First-principles data

Crystal; Space group; Case; Method; Remark; Result
PbCdSeTe; R3m; uniaxial [0001] strain of +1.6%, laterally clamped; AM05; -; "energy relative to the unstrained cell 1.528 meV/atom; uniaxial stress, positive in tension 1.136 GPa"
rock-salt HfC; -; under biaxial strain of -0.5% in the (110) plane; PET-MAD-S 1.6 (machine-learned potential); -; "energy relative to the unstrained cell 1.004 meV/atom; mean in-plane stress, positive in tension -2.564 GPa"
lonsdaleite Ge; -; strained +3% in shear between [1-100] and [0001]; PET-OMAD-S (machine-learned potential); -; "energy relative to the unstrained cell 2.318 meV/atom; shear stress 1.065 GPa"
Mg3Cd5; P3m1; +3% uniaxial strain along [1-100]; PBEsol; doubtful; energy relative to the unstrained cell 2.054 meV/atom
Sn2STe; -; atomically thin sheet, biaxial strain ε∥ = +4%; PET-OMat-S (machine-learned potential); -; "energy relative to the unstrained cell 28.11 meV/atom; mean in-plane stress, positive in tension 2.075 N/m"
AgAuCu3Al5; Cm; under biaxial strain of -2% in the (100) plane; PET-OMat-S (machine-learned potential); -; "energy relative to the unstrained cell 6.893 meV/atom; mean in-plane stress, positive in tension -3.588 GPa"
HfTiSi2O8; I-4m2; +2.4% biaxial strain in the (001) plane; PET-OMat-S (machine-learned potential); -; "energy relative to the unstrained cell 12.45 meV/atom; mean in-plane stress, positive in tension 7.398 GPa"
ZrHfO4; P-4m2; under biaxial strain of -1% in the (001) plane; PBE; -; "energy relative to the unstrained cell 4.240 meV/atom; mean in-plane stress, positive in tension -5.655 GPa"